1. an O vacancy near the interface of amorphous Al2O3 on ZnO(11-20), 3.8 Å into the ZnO from interface 1, total charge +1, reaction: H in the O vacancy → the vacancy + H on a nearby anion: HSE06 + transition-state theory with a kT/h prefactor (remark: one path at one site in one model; the products have a lower arrangement; not checked against measurements) zero-point-corrected log10 of the reverse reaction rate in s⁻¹ at 125 °C -0.6, zero-point-corrected log10 of the reverse reaction rate in s⁻¹ at 400 °C 5.2